Computed values

formula & space group & method & result \\
\hline
Nb8 O56 P15 & P1, triclinic & r²SCAN & elastic constant (C24) 3.0 GPa; elastic constant (C25) 4.4 GPa; elastic constant (C26) 2.3 GPa; elastic constant (C34) -3.8 GPa; elastic constant (C35) -2.7 GPa; elastic constant (C36) -4.6 GPa \\
Ca4 K2 O21 Si8 & P-1, triclinic & r²SCAN & elastic constant (C24) -5.0 GPa; elastic constant (C25) 6.3 GPa; elastic constant (C26) 2.7 GPa; elastic constant (C34) 6.9 GPa; elastic constant (C35) -8.5 GPa; elastic constant (C36) -4.6 GPa \\
Ag1 Pd1 & I41/amd, tetragonal & r²SCAN & states at the Fermi level per eV per atom of its element (Pd 4d) 0.29; states at the Fermi level per eV per atom of its element (Ag 4d) 0.035 \\
Rb2TbErTe4 & P2/m & r2SCAN+rVV10 & nearest neighbours (Er–Te) 3.07 Å; nearest neighbours (Tb–Te) 3.10 Å; nearest neighbours (Rb–Te) 3.60 Å \\